{"formula": "activated complex through which HF oxidatively adds to RhCl(PF3) in the gas phase to yield RhHClF(PF3)", "case": "triplet path", "xc": "ωB97X-D3(BJ)", "F-H distance (breaking bond) [Å]": 1.49, "F-H Mayer bond order (breaking bond)": 0.21, "Rh-F distance (forming bond) [Å]": 2.04, "Rh-F Mayer bond order (forming bond)": 0.52, "Rh-H distance (forming bond) [Å]": 1.53, "Rh-H Mayer bond order (forming bond)": 0.71}
{"formula": "the reactant complex of the gas-phase oxidative addition Pt(CH3)2(cod) + HF → PtH(CH3)2(cod)F", "case": "singlet; cod: 1,5-cyclooctadiene", "xc": "ωB97X-D3(BJ)", "F-H distance (bond that the reaction breaks) [Å]": 0.95, "F-H Mayer bond order (bond that the reaction breaks)": 0.85, "Pt-F distance (bond that the reaction forms) [Å]": 3.19, "Pt-F Mayer bond order (bond that the reaction forms)": 0.08, "Pt-H distance (bond that the reaction forms) [Å]": 2.28, "Pt-H Mayer bond order (bond that the reaction forms)": 0.07}